Calculated properties

[r2SCAN] niobium boride Nb5B6 [Cmmm, no. 65]: mean CLTE (100 K) = 1.7 10⁻⁶/K, mean CLTE (200 K) = 3.9 10⁻⁶/K, mean CLTE (300 K) = 5.2 10⁻⁶/K, mean CLTE (400 K) = 6.0 10⁻⁶/K, mean CLTE (500 K) = 6.4 10⁻⁶/K, mean CLTE (700 K) = 6.8 10⁻⁶/K
[r2SCAN and r2SCAN+rVV10] AgIn5Te4Se4 [P-42m, no. 111]: ε∞ = 8.63, ionic dielectric constant = 3.58, real part of the refractive index = 2.94, birefringence magnitude = 0.024, R (below Eg) = 0.242, electronic part of the polarisability (αel) = 75.9 Å³ per formula unit
[r2SCAN] Dy3SbO3 [C2/m, no. 12]: static dielectric constant ε0 = 24.5
[r2SCAN] silver indium tin sulfide AgInSnS4 [Imma, no. 74]: hole polaron coupling constant α = 1.1, electron Fröhlich coupling constant = 0.48